Simulation summary

Formula & Space group & System & Method & Ionisation energy [eV] \\
\hline
SnHfSSe$_3$ & - & freestanding sheet & DFT-PBEsol & 5.99 \\
potassium lithium zinc telluride KLiZnTe$_2$ & I$\bar{4}$m2 & (100) surface plane, 8.7 Å film & DFT-PBEsol & 4.51 \\
CsMoO3 & P21/m & (110) surface, 8.0 Å film & TASK & 3.33 \\
ZrGe$_2$O$_6$ & P$\bar{3}$1m & (11$\bar{2}$0) surface plane, 9.8 Å film & HSEsol & 8.72 \\